Simulation summary

Crystal  Case  Theory  Remark  Change in standard Gibbs free energy at 25 °C [kJ/mol]
aqueous conversion of [In(C4H4O6)(OH)(H2O)2] (distorted octahedral, singlet, ligand bound by 1 alcohol OH and 2 carboxyl O, protonated at alcohol O and coordinated alcohol O) to [In(C4H4O6)(OH)(H2O)4] (octahedral, singlet, ligand bound by 1 carboxyl O, protonated at alcohol O ×2)  balanced by liquid water; ligand, in any protonation state: L-tartrate  r2SCAN-D4/SMD//B3LYP-D4 with no outer waters  not checked against measurements  -4.4
aqueous conversion of [CeBr(H2O)8]²⁺ (tricapped trigonal prismatic, doublet) to [CeBr(H2O)6]²⁺ (pentagonal bipyramidal, doublet)  balancing H2O in the liquid state  PBE0-D3(BJ)/SMD//B3LYP-D4 with no outer waters  not checked against measurements  10.1